Compound  System  Method  Remark  Elastic constant C11 [GPa]  Elastic constant C12 [GPa]  Elastic constant C13 [GPa]  Elastic constant C33 [GPa]  Elastic constant C44 [GPa]
w-AlN:Gd with Gd at 33.3% of cation sites  stress-free, one quasi-random Al32Gd16N48 cell, single domain  DFT-PBEsol  not checked against measurements  234  124  117  220  65